Computed values

When HgLi2SI2 (Cmc21, no. 36) is calculated with r2SCAN+rVV10, the net magnetic moment μ is 0.00 μB per atom. When TaScN2 (P63/mmc, no. 194) is calculated with r²SCAN, the net magnetic moment μ is 0.00 μB per atom. When IrMnY (Imma, no. 74) is calculated with r²SCAN, the net magnetic moment μ is 0.00 μB per atom. When Mn4K3F12 (P4/mmm, no. 123) is calculated with r2SCAN+U, the net magnetic moment μ is 1.00 μB per atom.